Computed values

- LaNiPoO6 (C2): r²SCAN+U CBM effective mass 3.70 m0
- Cu2KRb2Cl7 (I4/mmm, No. 139): r²SCAN+U+rVV10 magnetic moment 0.00 Bohr magnetons per atom